Calculated properties

SnGeSe4 (P-3m1), neutral Ge vacancy, 36-atom cell, from the pure elements
functional: PET-MAD-S 1.6 (machine-learned potential)
remark: doubtful: it includes the strain energy of another functional's geometry
ΔEf: 1.4 eV

Pt2Mo-type VNi2 (Immm, orthorhombic), neutral nickel vacancy, 27-atom cell, Ni-rich growth conditions
functional: r2SCAN
ΔEf: 2.1 eV

Sn2S3Se (Cm, monoclinic), neutral sulfur-on-selenium antisite defect (site 2 of 2), 24-site supercell, all Δμ = 0 relative to the elemental phases
functional: MACE-MPA-0+D3(BJ) (machine-learned potential)
ΔEf: -0.2 eV

HfSiO4 (I-4m2, tetragonal), neutral oxygen vacancy, (001) biaxial strain ε = +1% (indexed on the ordered crystal's axes), 24 atoms per cell, elemental reference states
functional: MACE-MPA-0 (machine-learned potential)
ΔEf: 5.7 eV

WMoSe4 (Pmma, orthorhombic), neutral selenium vacancy (next to 1 Mo and 2 W), 24-site supercell, all Δμ = 0 relative to the elemental phases
functional: LDA
remark: doubtful: it includes the strain energy of another functional's geometry
ΔEf: 3.7 eV

Sn (P6_3/mmc, hexagonal), neutral lattice vacancy (site 1 of 2), 32-site supercell, all Δμ = 0 relative to the elemental phases
functional: PBEsol
ΔEf: 1.8 eV

ZrTiSe2Te2, neutral selenium vacancy (next to 1 Ti and 2 Zr) in a sheet, 36-site supercell, all Δμ = 0 relative to the elemental phases
functional: r2SCAN
remark: doubtful: it includes the strain energy of another functional's geometry
ΔEf: 3.2 eV

SiGe (Pmna, orthorhombic), neutral native germanium interstitial, Ge-rich chemical potentials, 32 atoms per supercell, biaxial ε∥ = -3% in (001)
functional: PBEsol
ΔEf: 3.2 eV

Sb4SeTe5 (P-1, triclinic), neutral hydrogen interstitial defect, 30-site supercell, all Δμ = 0 relative to the elemental phases
functional: r2SCAN+rVV10
remark: doubtful: it includes the strain energy of another functional's geometry
ΔEf: 1.2 eV

YB6 (Pm-3m), neutral Y vacancy, 28-atom cell, Y-rich
functional: SCAN
remark: doubtful: it includes the strain energy of another functional's geometry
ΔEf: 2.9 eV

orthorhombic BaPbO3, neutral oxygen vacancy (4-fold site), 30-site supercell, all Δμ = 0 relative to the elemental phases
functional: PBEsol
ΔEf: 1.6 eV

SiC (P6_3/mmc, hexagonal), neutral silicon vacancy, 36-atom cell, Si-rich growth conditions
functional: revPBE
remark: doubtful: it includes the strain energy of another functional's geometry
ΔEf: 1.9 eV

CaF2-type PtAl2, neutral platinum vacancy, 24-atom cell, Pt-rich growth conditions
functional: PET-OMAD-S (machine-learned potential)
ΔEf: 3.6 eV

CsCl-type RuAl, neutral ruthenium vacancy, 32-atom cell, Al-rich growth conditions
functional: TPSS
remark: doubtful: it includes the strain energy of another functional's geometry
ΔEf: 0.6 eV

Ti (P6/mmm, hexagonal), neutral lattice vacancy (14-fold site), 36-site supercell, all Δμ = 0 relative to the elemental phases
functional: r2SCAN
remark: doubtful: it includes the strain energy of another functional's geometry
ΔEf: 3.4 eV

InAlSb2 (R3m), neutral Al-on-In antisite, 28-atom cell, from the pure elements
functional: PBE
remark: doubtful: it includes the strain energy of another functional's geometry
ΔEf: -0.4 eV